With r2SCAN, we obtain for a neutral silicon monovacancy (V<sub>Si</sub>) in tetragonal Hf<sub>2</sub>NiSi<sub>2</sub> [P4/mbm, No. 127] (30 atoms per supercell) a mean outward displacement of first-shell atoms from the defect site of -0.023 angstrom and a greatest distance moved by any host atom of 0.181 angstrom.
With GAM, we obtain for monoclinic Al<sub>4</sub>Mo [Cm, No. 8] (remark: doubtful: this method may have relaxed the cell to another structure than the given one) a DOS within ~0.4 eV of E<sub>F</sub> of 0.383 states/eV per atom.
Calculations on tetragonal AgIn<sub>4</sub> [I4/m, No. 87] with PET-OMAD-S (machine-learned potential) yield a volume per atom of 23.3 Å³/atom.
With PBEsol, we obtain for scandium substituting for hafnium (Sc<sub>Hf</sub>) (15-fold site) in hexagonal Hf<sub>5</sub>Si<sub>3</sub> [P6<sub>3</sub>/mcm, No. 193] (doped with 3.33% scandium) a DOS within ~0.4 eV of E<sub>F</sub> of 0.479 states/eV per atom.
Calculations on monoclinic PtS<sub>8</sub>TiZr<sub>2</sub> [P2/m, No. 10] with HSE06+D3 yield an optical transition energy (median) of 4.416 eV.
Calculations on RuIr6Ga [P4/mmm] with MS1 yield a DOS within ~0.4 eV of E<sub>F</sub> of 0.656 states/eV per atom.
With HSE06, we obtain for a 2D slab of rhombohedral BaC<sub>2</sub>F<sub>2</sub>O<sub>6</sub>Pb<sub>2</sub> [R-3m, No. 166] (3 ML) a conduction band minimum below the vacuum level of 1.00 eV.
Calculations on gallium substituting for zinc (Ga<sub>Zn</sub>) in orthorhombic PtSr<sub>2</sub>Zn [Amm2, No. 38] (1-in-6 replacement) with PBEsol yield an energy of substitution of -0.36 eV.
Calculations on Te substituting for Bi (site 1 of 2) in KNaMg2Bi2 [P4mm] (1 in 8) with HSE06 yield a computed widest gap in the density of states around E<sub>F</sub> of 0.645 eV and a computed highest occupied to lowest unoccupied eigenvalue gap of 0.000 eV.
Calculations on cubic NiY<sub>2</sub>Zn [Fm-3m, No. 225] with HSE06 yield a computed band-gap energy of 0.00 eV.
With HSE06, we obtain for the (101) surface of Rb2OsO4 [I-42m] (15.2 Å film) a surface energy per unit area of 0.11 J m-2.
Calculations on a neutral tantalum antisite on the molybdenum site (Ta<sub>Mo</sub>) (site 2 of 4) in tetragonal Mo<sub>3</sub>Ta [P4/mmm, No. 123] (32-atom simulation cell, Mo-rich chemical potentials) with PBEsol yield a formation enthalpy of -0.10 eV.
With AM05, we obtain for rhodium substituting for nickel (Rh<sub>Ni</sub>) in spinel nickel germanate (1-in-8 replacement) a computed highest occupied to lowest unoccupied eigenvalue gap of 0.000 eV.
With HISS, we obtain for tetragonal H<sub>2</sub>PdRb<sub>2</sub> [I4/mmm, No. 139] a computed band-gap energy of 1.93 eV.
Calculations on tetragonal CuGaPt<sub>2</sub>Sr [I-4m2, No. 119] with MS-PBEl yield a DOS within ~0.2 eV of E<sub>F</sub> of 0.427 states/eV per atom.
Calculations on trigonal HgSSe<sub>2</sub>Zn<sub>2</sub> [P3m1, No. 156] with DD-r2SCANH+SOC yield a computed widest gap in the density of states around E<sub>F</sub> of 1.099 eV and a computed highest occupied to lowest unoccupied eigenvalue gap of 1.099 eV.
Calculations on the (100) facet of orthorhombic cobalt monogermanide (CoGe) [Pnma, No. 62] (10.7 Å thick film) with HSE06 (remark: doubtful: the cells may be in different spin or electronic states, so their differences needn't come from the stated change) yield a DOS within ~0.2 eV of E<sub>F</sub> of 0.162 states/eV per atom.
With HISS, we obtain for a monoclinic Ag<sub>2</sub>Au<sub>5</sub>(110) slab [C2/c, No. 15] (9.3 Å thick film) a DOS within ~0.2 eV of E<sub>F</sub> of 0.228 states/eV per atom.
With HSE06, we obtain for a neutral Au interstitial in CaAu2 [Imma] (24-atom cell) a DOS within ~0.4 eV of E<sub>F</sub> of 0.275 states/eV per atom.
Calculations on a neutral nitrogen interstitial defect (N<sub>i</sub>) in orthorhombic Al<sub>3</sub>PtRu<sub>2</sub> [Cmmm, No. 65] (vs. pure elements, 24 atoms/cell) with LDA (remark: doubtful: it includes the strain energy of another functional's geometry) yield a formation enthalpy of 0.82 eV.
With r2SCAN, we obtain for tetragonal Pd<sub>2</sub>ScY [P4/mmm, No. 123] a volume per atom of 19.6 Å³/atom.
With rVV10, we obtain for a 2D slab of orthorhombic thallium oxychloride (TlOCl) [Pmmn, No. 59] (2 ML) a cleavage energy E<sub>cl</sub> of 0.28 J m-2.
With r2SCAN, we obtain for a neutral Sn-on-Ga antisite in Au3InGaSn [P21/m] (24-atom cell, from the pure elements) a formation enthalpy of 0.41 eV.
With r2SCAN, we obtain for Nb3Te4 [P63/m] a unit cell dimension a of 10.81 angstrom and a unit-cell parameter c of 3.665 angstrom. Experiment gives it a = 10.671, c = 3.647 Å.